DFT results

HSE06 gives monoclinic GdVO4 [No. 13] (fixed GdTaO4 cell) a magnetization M of 1.17 μB per atom. PBEsol+DMFT predicts that tetragonal Mn2Ni2PdCu [No. 139] (I4/mmm ordering, 67% unlike pairs) has a largest long-lived d-shell local moment in the paramagnetic state of 3.760 μB and a maximum instantaneous local moment of a d shell of 3.874 μB. r2SCAN gives orthorhombic Sr3CaO4 [No. 65] an orientationally averaged effective hole mass (harmonic average) of 0.892 m_0, a G_Hill of 63.83 GPa, a Hill Young's modulus EH of 157.4 GPa, a ν (Hill average) of 0.233 and a longitudinal acoustic velocity (polycrystalline average) of 6.293 km s⁻¹. HSE06 gives Cu2CrSiSe4 [Pmn21] (+2.4% biaxial strain in the (100) plane) a magnetization M of 0.50 μB per atom. r²SCAN+D3(BJ)+SOC gives pyrite-type PtN2 a cell volume per atom of 9.2 Å3/atom. rev-vdW-DF2 predicts that cubic Au6BBi2 [No. 225] has a cell volume per atom of 19.0 Å3/atom. PBEsol predicts that monoclinic Zr3VAu2 [No. 8] (remark: doubtful: the result may have an error that comes from the set-up or the analysis) has an average first-shell bond length around the Zr site of 3.094 angstrom. GFN1-xTB (tight binding) gives monoclinic Ti2SnPtS8 [No. 10] (ε_biax = +1% in the (001) plane) (remark: doubtful: it relaxed to a cell whose proportions differ from the given one's by over 8%) an average DOS within approximately ±0.4 eV of the Fermi level of 0.604 states/eV per atom, a strain energy of 1.449 meV atom⁻¹ and an average in-plane stress (tensile positive) of 1.192 GPa.